formula	symmetry	system	method	remark	result
MgZnTe2	P3m1	-	PET-OMAD-S (machine-learned potential)	without LO-TO splitting	top optical phonon 261 cm-1
GaAlP2	P3m1	-1.2% biaxial strain in the (11-20) plane	PBE	-	hole mass (harmonic mean over directions) 0.328 m_e; energy relative to the unstrained cell 3.361 meV/atom; mean in-plane stress, positive in tension -2.087 GPa
SnMn2NiO6	R3, rhombohedral	-	HSE03	-	largest spin moment on one atom 4.308 μB
Sn2Zn2GeO8	C2/m, monoclinic	-	PBE0@PBE	-	calculated band gap 3.71 eV
InMn3Ti3Sb	Amm2, orthorhombic	-	PBEsol	doubtful	volume 15.4 Å³/atom
TiCoLa2O6	Fm-3m, cubic	-	PBEsol	-	volume 11.4 Å³/atom
Co2Rb4O5	C2/c, monoclinic	-	PBE+U	-	volume 20.3 Å³/atom
Pb2SeTe	R-3m	+1% biaxial strain in the (0001) plane	PET-MAD-S 1.6 (machine-learned potential)	without LO-TO splitting	top optical phonon 120 cm-1
Ga3InSe2S2	P3m1, trigonal	+1.2% biaxial strain in the (0001) plane	PBE+D3(BJ)	-	strain normal to the (0001) plane -0.692 %
VPbO2Se	P4/mmm, tetragonal	on the lattice of PbZrO2Se	LDA	-	net moment 0.20 μB/atom
CrCuNI	R3m, rhombohedral	-	LDA	not the ground state	net moment 0.79 μB/atom
GeSi2N4	Pm, monoclinic	-3.6% biaxial strain in the (100) plane, other dimensions held	GFN1-xTB (tight binding)	-	mean electron mass 1.21 m_e
GeSc2Te4	I-4m2, tetragonal	-	PBE	-	volume 29.5 Å³/atom
Al2CS	P3m1, trigonal	-	PBE0	-	calculated band gap 3.23 eV
Bi7AsSe4	P3m1, trigonal	+1.5% shear strain between [1-100] and [0001]	PBE+D3(BJ)	-	density of states within about 0.4 eV of the Fermi level 0.390 states/eV per atom; shear stress 0.209 GPa
V2S3Te	Imm2	-	r2SCAN+rVV10	-	net moment 0.33 μB/atom